First-principles data

compound	space group	case	functional	electron affinity χ [eV]	experimental value
AlB2N3	-	sheet	revPBE+D3(BJ)	1.51	-
AlScN₂ (10-10) surface	R-3m	slab thickness = 3.5 Å	DFT-LDA	2.98	-
Sb₂S₃	-	isolated sheet	DFT-LDA	4.45	-
cubic CdTe (110) surface	-	slab thickness = 7.0 Å	DFT (PBE)	3.82	CdTe (zinc blende, F-43m): electron affinity = 4.3 eV
In3Ga2P3As2	R3m	(11-20) surface, 6.1 Å film	DFT-LDA	4.88	-
thortveitite-type Y₂Si₂O₇ (110) surface	-	slab thickness = 5.4 Å	DFT (PBEsol)	2.40	-
1T-SnSe₂	-	isolated sheet, 5-layer	PBE0@PBE	4.86	SnSe2 (P-3m1): electron affinity = 5.18 eV (n-type)
Pb₂STe (010) surface	C2/m	slab thickness = 17.6 Å	HSE06@PBE	3.68	-
CrCl3	-	sheet	r2SCAN meta-GGA	4.64	-
Si₂CN₄ (100) surface	Aea2	slab thickness = 8.3 Å	PBE0@PBE	2.01	-
SnGeS₂ (010) surface	Cm	slab thickness = 7.9 Å	DFT (PBE)	3.72	-
InAs	-	(110) thin film, roughly 9 angstroms thick	PBE+D3	4.00	-